| crystal | space group | functional | result |
|---|---|---|---|
| NH4H2PO3 | P21/c, #14 | r²SCAN+rVV10 | mean Bader basin volume (N) 14.8 Å³; mean Bader basin volume (H) 3.6 Å³; mean Bader basin volume (P) 3.7 Å³; mean Bader basin volume (O) 17.4 Å³ |
| Pt4RhMo | C2/m, #12 | r2SCAN | mean Bader basin volume (Mo) 12.3 Å³; mean Bader basin volume (Rh) 13.7 Å³; mean Bader basin volume (Pt) 15.9 Å³ |
| Al2SeSBr2 | Cm, #8 | r²SCAN+rVV10 | mean Bader basin volume (Al) 5.6 Å³; mean Bader basin volume (Se) 37.4 Å³; mean Bader basin volume (S) 35.0 Å³; mean Bader basin volume (Br) 39.2 Å³ |
| SnAu2Ge | R-3m, #166 | r2SCAN | mean Bader basin volume (Au) 23.9 Å³; mean Bader basin volume (Sn) 20.3 Å³; mean Bader basin volume (Ge) 16.3 Å³ |